* ScWO3 in R-3: r2SCAN+U ρ<sub>calc</sub> 7.70 g/cm3, energy above the lowest-energy combination of other phases 166 meV per atom
* θ-Al2O3 in C2/m: r2SCAN+rVV10 ρ<sub>calc</sub> 3.64 g/cm3, cohesive energy per atom 6.55 eV per atom; vs experimental value: density = 3600 kg/m³ (θ, approximate value); Al2O3 (phase not stated): cohesive energy = 3077 kJ/mol (atomization enthalpy at 298 K, from tabulated formation and atomization enthalpies, thermochemical cycle)
* GeHf<sub>2</sub>Ni<sub>9</sub> in R3m: r2SCAN ρ<sub>calc</sub> 10.77 g/cm3, energy above the lowest-energy combination of other phases 42 meV per atom, cohesive energy per atom 5.25 eV per atom, density of states at the Fermi energy 0.50 per eV per atom
* Co4Mn4Si7PN16 in P1: r2SCAN ρ<sub>calc</sub> 4.54 g/cm3, energy above the lowest-energy combination of other phases 58 meV per atom, cohesive energy per atom 5.32 eV per atom, density of states at the Fermi energy 0.27 per eV per atom
* Ga<sub>4</sub>Si in P3m1: r2SCAN ρ<sub>calc</sub> 4.72 g/cm3, cohesive energy per atom 3.04 eV per atom, density of states at the Fermi energy 0.293 per eV per atom
* O<sub>4</sub>TiW in P2<sub>1</sub>/c: r2SCAN ρ<sub>calc</sub> 7.66 g/cm3, energy above the lowest-energy combination of other phases 28 meV per atom, cohesive energy per atom 6.69 eV per atom, density of states at the Fermi energy 0.09 per eV per atom
* CuO<sub>5</sub>Sc<sub>3</sub> in Pmn2<sub>1</sub>: r2SCAN ρ<sub>calc</sub> 4.20 g/cm3, cohesive energy per atom 6.58 eV per atom
* cesium metaphosphate in P2<sub>1</sub>/c: r2SCAN ρ<sub>calc</sub> 3.77 g/cm3, energy above the lowest-energy combination of other phases 18 meV per atom, cohesive energy per atom 4.95 eV per atom